- 4H-silicon carbide, Zn at an interstitial site, 4H host, orientation-averaged, 1×10²⁰ defects per cm³ in charge state +2, scattering by free electrons and holes omitted: PBEsol (partly with r2SCAN force constants) + T-matrix and Boltzmann transport (remark: the same calculation in r2SCAN missed its lab check on dopants that give free carriers; the defect's scattering is probably a little low) phonon thermal conductivity degradation (T = 300 K) 62 %, 300 K thermal resistivity rise due to defects 3.8 m K/kW